DFT results

[r2SCAN] Pd36B7 (C2) (remark: the magnetic order is undecided): net moment = 0.0 μB/atom
[r2SCAN] (011)-oriented LiTiTa3N5 surface (Cmcm): surface energy = 2.4 J/m2
[PBEsol] HfVSi (Pnma): energy of formation = -0.8 eV/atom
[LDA] (10-11)-oriented Mo4Be3B5 surface (P63/mmc): surface energy = 2.4 J/m2
[r2SCAN+rVV10] ordered YMg0.5Cd1.5AsSe2 (Cm): energy of formation = -1.2 eV/atom
[r2SCAN+rVV10, against HSE06's band edges] B5C6N5 (Cm), interstitial H: defect's donor level, below the conduction-band bottom = 0.54 eV, defect's acceptor level, above the valence-band top = 1.07 eV, defect's deepest level, from the nearer band edge = 0.54 eV, formation energy of interstitial H⁺ at the valence-band top = 1.29 eV
[RPBE] (111)-oriented LaYSn6 surface (Fm-3m), slab: large: adsorption energy of H by RPBE = 0.41 eV, adsorption energy of CO by RPBE = -0.64 eV, adsorption energy of H less that of CO by RPBE = 1.05 eV
[r2SCAN] (0001)-oriented LaY2Ag3F12 surface (P-6): surface energy = 0.6 J/m2
[r2SCAN] CsTi24O6N21 (Cm): volume = 11 Å³/atom
[r2SCAN] KGdOF2 (Pnma): largest atomic moment = 6.81 μB, magnetisation = 0.00 T, lead of parallel spins over the best other order = -1 meV per magnetic atom
[r2SCAN] (011)-oriented double perovskite LiLa2TaO6 surface: surface energy = 0.9 J/m2
[r2SCAN] Y6Pd16Si7 (Fm-3m): shear modulus = 55 GPa, Young's modulus = 147 GPa
[r2SCAN] K2CdGeO4 (I-42m): net moment = 0.0 μB/atom
[r2SCAN] CaSc8In22TcS48 (R3): volume = 22 Å³/atom
[r2SCAN] MnCo6Al5 (Cmmm): net moment = 0.0 μB/atom
[r2SCAN] Ca2SnTe3 (I4/mmm): energy of formation = -1.4 eV/atom